Crystal	Symmetry	Case	Theory	Remark	Formation enthalpy [eV]
ordered Cd0.125Zn0.875Te	P3m1	neutral tellurium vacancy (site 4 of 8), 48-atom cell, from the pure elements	PET-OMAD-S+D3(BJ) (machine-learned potential)	-	1.7
Hf2Mo3Si	P6_3/mmc	neutral silicon on the hafnium site, 36-atom cell, from the pure elements	DFT-r2SCAN	-	1.6
Sr2Ag3In4Sn	P-4m2	neutral Sr-on-In antisite (site 1 of 3), 30-atom cell, from the pure elements	DFT-PBEsol	-	0.8
Ag15In4Bi	P4/mmm	neutral indium vacancy (site 1 of 2), 40-atom cell, from the pure elements	DFT-PBEsol	doubtful	1.1
Cu6InSi	Pmm2	neutral Cu-on-Si antisite, 32-atom cell, from the pure elements	DFT-PBEsol	-	0.5
In7GaP2As6	Pmm2	neutral As vacancy (site 3 of 4), 32-atom cell, from the pure elements	SOGGA	doubtful: it includes the strain energy of another functional's geometry	2.5
CaRu6P4	P-6m2	neutral phosphorus vacancy (9-fold site), 33-atom cell, from the pure elements	DFT (LDA)	doubtful: it includes the strain energy of another functional's geometry	5.8
ordered W0.5Mo0.5S1.5Te0.5	Pm	neutral molybdenum on the tungsten site (next to 5 S and 1 Te), 24-atom cell, from the pure elements	PET-OMat-S (machine-learned potential)	doubtful: it includes the strain energy of another functional's geometry	-0.3